SevenNet-l3i5 (machine-learned potential) predicts that Pb2 Se3 [R-3m, #166] (remark: doubtful: it includes the strain energy of another functional's geometry) has an energy of formation of -0.26 eV per atom.
vdW-DF-C09 predicts that Nb4W2Ta3 [P-3m1] (remark: doubtful: it includes the strain energy of another functional's geometry) has an energy of formation of -0.02 eV per atom.
PBEsol+U+SOC predicts that Cu1 Dy1 Ge2 Ni1 [I-4m2, #119] (under uniaxial strain of -4.5% in the [100] direction) has a density of states within about 0.2 eV of the Fermi level of 0.421 states/eV per atom, a largest spin moment on one atom of 4.877 μB and a largest orbital moment on one atom, in size of 1.258 μB.
MS1 gives hexagonal WC an energy of formation of -0.04 eV per atom. Measurements on it find a formation enthalpy of -9.67 kcal/mol, or -0.21 eV/atom (α, 298.15 K).
PET-OMat-S (machine-learned potential) predicts that Al3 Co1 Ru2 [P4/mmm, #123] has a bulk modulus of 185 GPa.
r2SCAN meta-GGA gives B2 CuTi a bulk modulus of 138 GPa.
DFT (PBEsol) gives Cd1 Co1 F5 [Immm, #71] (strained +2.4% in shear between [010] and [001]) (remark: doubtful: two programs disagree under PBEsol) a net moment of 0.57 μB per atom.
DFT (PBEsol) predicts that Li2 Te3 U1 [C2/m, #12] has a density of 6.587 g/cm³, a mean distance to the nearest neighbour of 2.963 Å, a lattice constant a of 7.350 Å, a lattice constant b of 12.73 Å, a lattice constant c of 7.265 Å and a β of the conventional cell of 109.7 °.
MACE-MPA-0 (machine-learned potential) gives Au1 Cu1 S1 [Cmcm, #63] an elastic Debye temperature of 184.8 K.
vdW-DF-cx gives La1 Pt4 Si1 [Cmmm, #65] a volume of 17.8 Å³ per atom.
PET-OMat-S (machine-learned potential) predicts that La3PdGa5 [P-62m] has a bulk modulus of 62 GPa.
HSE06 hybrid DFT gives NbPb2S5Se [P3m1] (remark: doubtful: it includes the strain energy of another functional's geometry) an energy of formation of -0.23 eV per atom.